Computed values

Crystal	Symmetry	Theory	Calculated bandgap [eV]
SnGeO4	Cmmm, No. 65	HSE06	3.1